{"formula": "TbYCr₂O₈", "sg": "F222", "xc": "r²SCAN+U", "electron DOS effective mass [m0]": 5.9, "conduction band effective density of states Nc at 300 K [cm^-3]": 3.6e+20, "ΔE to next CB (same spin) [eV]": 0.23, "E_CBM(opposite spin) − E_CBM [eV]": 0.65, "effective mass of holes [m0]": 5.8, "hole density-of-states effective mass [m0]": 7.5}
{"formula": "NbNiB", "sg": "Cmcm", "xc": "DFT-r2SCAN", "elastic tensor component C11 [GPa]": 392, "elastic tensor component C12 [GPa]": 162, "elastic tensor component C13 [GPa]": 200, "elastic tensor component C22 [GPa]": 470, "elastic tensor component C23 [GPa]": 133, "elastic tensor component C33 [GPa]": 441}
{"formula": "AgSbTe", "sg": "C2/m", "xc": "r²SCAN+rVV10", "⟨V_Bader⟩(Ag) [Å^3]": 21.1, "⟨V_Bader⟩(Sb) [Å^3]": 27.0, "⟨V_Bader⟩(Te) [Å^3]": 31.8}
{"formula": "La5Pd", "sg": "Cmmm", "xc": "DFT-r2SCAN", "bulk modulus B0 [GPa]": 29}
{"formula": "BaSrCu₂As₄", "sg": "Amm2", "xc": "DFT-r2SCAN", "⟨V_Bader⟩(Ba) [Å^3]": 25.1, "⟨V_Bader⟩(Sr) [Å^3]": 19.1, "⟨V_Bader⟩(Cu) [Å^3]": 14.6, "⟨V_Bader⟩(As) [Å^3]": 25.7}
{"formula": "TaAt₄", "sg": "C2/m", "xc": "r²SCAN+rVV10", "E above hull [meV per atom]": 26, "volumetric mass density [g cm⁻³]": 8.70, "formation energy per atom including spin-orbit coupling [eV/atom]": -0.135, "DOS(EF) (with SOC) [per eV per atom]": 0.25}
{"formula": "MgHf₂Zr₆", "sg": "P-6m2", "xc": "DFT-r2SCAN", "ΔHf [eV/atom]": 0.1}
{"formula": "Ho2Au2In", "sg": "P4/mbm", "xc": "DFT-r2SCAN", "unscreened Drude plasma energy [eV]": 4.08, "smallest eigenvalue of the unscreened plasma frequency tensor [eV]": 3.09, "localized surface plasmon resonance quality factor −ε1/ε2 at 633 nm": 0.63, "total solar absorptance of an opaque surface [%]": 38, "daylight transmission at 10 nm thickness [%]": 36, "average interband ε₂ between 800 and 2500 nm": 39}
{"formula": "PrRuSn", "sg": "Pnma", "xc": "DFT-r2SCAN", "mean net atomic charge of Pr from Bader analysis [e]": 1.37, "mean net atomic charge of Ru from Bader analysis [e]": -1.08, "mean net atomic charge of Sn from Bader analysis [e]": -0.29}
{"formula": "Ba₅Cd₂Sb₅F", "sg": "Cmcm", "xc": "r²SCAN+rVV10", "Ba 5p orbital occupancy per atom": 6.0, "normalized first moment of the occupied Ba 5p projected density of states about EF [eV]": -13.66, "Cd 4d orbital occupancy per atom": 10, "normalized first moment of the occupied Cd 4d projected density of states about EF [eV]": -8.98, "Sb 5s orbital occupancy per atom": 1.8, "normalized first moment of the occupied Sb 5s projected density of states about EF [eV]": -8.69}
{"formula": "LaYAu₂", "sg": "P4/mmm", "xc": "DFT-r2SCAN", "width of the energy range where the principal components of Re ε differ in sign [eV]": 0.00, "average interband ε₂ between 800 and 2500 nm": 35}
{"formula": "KAg7Br12", "sg": "Im-3", "xc": "r²SCAN+rVV10", "magnetization M [μB/atom]": 0.1}
{"formula": "Al2TeSe2", "sg": "I41md", "xc": "r²SCAN+rVV10", "elastic tensor component C11 [GPa]": 65.3, "elastic tensor component C12 [GPa]": 12.1, "elastic tensor component C13 [GPa]": 13.6, "elastic tensor component C33 [GPa]": 47.9, "elastic tensor component C44 [GPa]": 21.9, "elastic tensor component C66 [GPa]": 13.5}
{"formula": "CsCaSb", "sg": "P4/nmm", "xc": "r²SCAN+rVV10", "bulk modulus B0 [GPa]": 20}
{"formula": "Pd₄GaSn", "sg": "Pnma", "xc": "DFT-r2SCAN", "⟨V_Bader⟩(Pd) [Å^3]": 17.2, "⟨V_Bader⟩(Ga) [Å^3]": 11.3, "⟨V_Bader⟩(Sn) [Å^3]": 16.3}
{"formula": "Ca₂Ni₃Ga₅", "sg": "Ibam", "xc": "DFT-r2SCAN", "electronic DOS at the Fermi energy [per eV per atom]": 0.43}
{"formula": "YRh₄B₄", "sg": "P4₂/n", "xc": "DFT-r2SCAN", "perceptual lightness L*": 76, "colour parameter a*": 1, "b* coordinate in CIELAB colour space": 3, "C* value in CIELAB color space": 3}
{"formula": "Tl₂TiBr₂Cl₄", "sg": "C2/m", "xc": "r²SCAN+rVV10", "hole effective mass along the b axis [m0]": 0.98, "c-axis hole effective mass [m0]": 1.1, "hole effective mass perpendicular to the bc plane [m0]": 1.7}
{"formula": "CsLi₆BiO₆", "sg": "R-3m", "xc": "r²SCAN shifted to the HSE06 gap", "refractive index for 589 nm light polarised normal to the c axis": 1.98, "index of refraction for c-polarized light (589 nm)": 1.90}
{"formula": "SrLa₂SnO", "sg": "P4/mmm", "xc": "r²SCAN+rVV10", "bulk modulus B0 [GPa]": 68}
{"formula": "K₂Ca₂(CO₃)₃", "sg": "R3", "xc": "DFT-r2SCAN", "electron band mass [m0]": 0.74}
{"formula": "LiTl₂MnCl₅", "sg": "Cmc2₁", "xc": "r²SCAN+U+rVV10", "electron mass parallel to the a-axis [m0]": 0.32, "conduction-band effective mass along c [m0]": 0.75, "me*[010] [m0]": 31}
{"formula": "YPSe₂S₂", "sg": "P-1", "xc": "r²SCAN+rVV10", "elastic tensor component C45 [GPa]": 0.0, "elastic tensor component C46 [GPa]": -2.7, "elastic tensor component C56 [GPa]": 3.1}
{"formula": "Na₄OI₂", "sg": "I4/mmm", "xc": "DFT-r2SCAN", "electron DOS effective mass [m0]": 0.30, "conduction band effective density of states Nc at 300 K [cm^-3]": 4.1e+18, "energy separation to the next conduction band [eV]": 1.42, "effective mass of holes [m0]": 6.6, "hole density-of-states effective mass [m0]": 9.3, "VB effective density of states at 300 K [cm^-3]": 7.1e+20}